{"compound": "Cl-Ge(111) with one Ge-Cl bond on each topmost Ge atom", "system": "recoil ejection of GeCl from the surface, GeCl recoiling as a unit along the outward normal, bound to the surface by 3 Ge–Ge bonds, its Ge initially 2.16 Å below the uppermost atom, 1.25 nm² supercell at 0 K", "method": "PBEsol on r²SCAN geometries", "remark": "the same calculation in r2SCAN missed its lab check on differences between elements' cohesive energies", "rigid separation energy of neutral GeCl from the surface (no atoms relaxed) [eV]": 4.59}
{"compound": "pristine surface of amorphous Al2O3", "system": "F atom (bonded to Al of the surface) of reacted WF6 (split into F5W (on Al and O) and F (on Al)), 0.90 nm⁻² coverage", "method": "HSE06 ΔSCF on r²SCAN+rVV10 geometries", "remark": "its lab check passed, but had no case like this; one small patch, and a learned potential made the glass; other products may be lower", "F 1s core-level binding energy (CLBE, from the surface's pre-adsorption vacuum level, aligned to one measured peak) [eV]": 690.44}
{"compound": "transition state of the gas-phase protolysis TaH3Cp2 + HCOOH → TaH3(HCOO)Cp + CpH", "system": "singlet PES", "method": "ωB97X-D3(BJ)", "distance between the H and C atoms of the bond being made [Å]": 1.33, "Mayer bond order of the forming H-C bond": 0.51}
{"compound": "W", "space_group": "Im-3m", "system": "step along [0-11] (that of faces tilted towards (100)) on the (211) surface, unreconstructed, one layer high, from the vicinal (311) surface with terraces 7.3 Å wide, for the W atom with 13 neighbours within 3.28 Å", "method": "PBEsol", "z − z_bulk (z along the outward normal of the vicinal surface) [Å]": 0.03, "average bond length change relative to bulk [%]": -0.6, "mean energy of the filled d states (E_F set to zero) [eV]": -3.03}